Simulation summary

We ran r²SCAN+rVV10 on the reaction B(C2H5)3(g) → B(C2H5)2* + C2H5* (dissociative adsorption; B(C2H5)2 goes to the Ga adatom and C2H5 to the Ga rest atom) at an adatom and the nearest rest atom (bare Ga and bare Ga) on clean GaN(0001)-2×2 with Ga adatoms (1.05 nm² cell) and found that its bond distance of the new B-Ga bond in the product state is 2.15 Å and its bond distance of the new C-Ga bond in the product state is 2.01 Å.